Simulation summary

CHGNet 0.3.0 (machine-learned potential) run on orthorhombic PtLu2 in Pnma, no. 62, (010) face, 4.6 Å thin film finished: surface energy per unit area = 0.75 J/m²
r2SCAN meta-GGA run on trigonal Ag3CoC6N6 in P-31m, no. 162, neutral missing Ag atom, simulation box of 32 atoms finished: total spin moment per cell = 1 μB, maximum spin magnetic moment on a single atom = 0.245 μB
r2SCAN meta-GGA run on NaInSb in P1 finished: lattice parameter a = 4.497 angstrom, unit-cell parameter b = 5.875 angstrom, length of lattice vector c = 7.751 angstrom
r2SCAN+SOC run on tetragonal NbZrHf2N4 in I-4m2, no. 119, neutral missing N atom (next to 3 Hf, 1 Nb and 2 Zr), simulation box of 32 atoms finished: D(E) averaged from about 0.4 eV below to about 0.4 eV above EF = 0.364 states/eV per atom
mBEEF run on hexagonal IrB3 in P63/mmc, no. 194, Al-on-B substitution (6-fold site), 1 in every 54 substituted (remark: doubtful: it includes the strain energy of another functional's geometry) finished: substitution energy E_sub = 2.39 eV
DFT (PBEsol) run on monoclinic Pt3PdFe in Cm, no. 8 finished: bulk modulus K = 243 GPa
r2SCAN meta-GGA run on tetragonal W7Ta in P-4m2, no. 115 finished: ΔEf = 0.08 eV atom⁻¹
DFT-LDA run on monoclinic CuAuPd3 in C2/c, no. 15, (001) face, 8.9 Å thin film finished: calculated bandgap = 0.00 eV
PET-OMat-S (machine-learned potential) run on CrRuIrGa in F-43m (remark: not the ground state) finished: bulk modulus K = 234 GPa
HSE06 hybrid DFT run on tetragonal CdNa2SiSe4 in I-42m, no. 121 finished: calculated bandgap = 2.76 eV
vdW-DF2 run on MgIrZn2 in I-4m2, Cd substituting for Mg, 1 in 9 finished: D(E) averaged from about 0.4 eV below to about 0.4 eV above EF = 0.415 states/eV per atom
HSE06@PBE run on 2H-stannic sulfide in P-3m1, no. 164, two-dimensional crystal, 2 layers thick finished: electron affinity (EA) = 4.93 eV [experimental value: SnS2 (P-3m1): electron affinity = 4.24 eV]